First-principles data

scalar-relativistic r²SCAN predicts that an isolated Si⁰–Cd⁰ atom pair (lowest electronic state found, spin-unrestricted) has a ⟨S²⟩(R = 1.1 Å) of 2.01, a ⟨S²⟩(R = 1.2 Å) of 2.01, a ⟨S²⟩(R = 1.3 Å) of 2.01, a ⟨S²⟩(R = 1.4 Å) of 2.01, a ⟨S²⟩(R = 1.5 Å) of 2.01 and a ⟨S²⟩(R = 1.6 Å) of 2.01.